{"formula": "In4GeBi2S", "sg": "I-42m", "xc": "HISS", "volume [Å³/atom]": 32.2}
{"formula": "ordered Cs₁.₅Rb₀.₅Te", "sg": "P4̄m2", "case": "(001) plane strained biaxially by -1.5%", "xc": "r2SCAN", "remark": "without LO-TO splitting", "top optical phonon [cm-1]": 81}
{"formula": "ScSeH", "sg": "P-6m2", "xc": "PBEsol", "remark": "without LO-TO splitting", "top optical phonon [cm-1]": 1061}
{"formula": "Ta₂Mo", "sg": "Cmcm", "xc": "HSE06", "volume [Å³/atom]": 17.1}
{"formula": "KCu₂VO₄", "sg": "I4̄2m", "xc": "r2SCAN", "mean electron mass [m_e]": 1.05}
{"formula": "Mg2GeO4", "sg": "Fddd", "xc": "vdW-DF-cx", "remark": "doubtful: it includes the strain energy of another functional's geometry", "energy relative to the Fd-3m structure [meV/atom]": 104.2}
{"formula": "TiMoGe₄", "sg": "Cmmm", "xc": "PBEsol", "density of states within about 0.2 eV of the Fermi level [states/eV per atom]": 0.420, "Drude plasma energy (mean over directions) [eV]": 4.586, "resistivity times mean free path, ρλ (mean over directions) [10⁻¹⁶ Ω m²]": 13.96}
{"formula": "VNb₃", "sg": "P4/mmm", "xc": "HSE06", "density of states within about 0.2 eV of the Fermi level [states/eV per atom]": 1.344, "mean Fermi velocity [10⁵ m/s]": 4.976}